zircon-type hafnium silicate, N-Y pair (N(O)–Y(Hf)), charge 0, spin 1, about Cs symmetry, nucleus: Si with 3 O at 1.58 to 1.60 Å and 1 N at 1.77 Å, 1.77 Å from the atom with the most spin | HSE06 (remark: the isotropic part lacks core polarization) | ²⁹Si Fermi contact term 25.1 MHz | axial component b of the ²⁹Si hyperfine tensor (A∥ = a + 2b) -0.34 MHz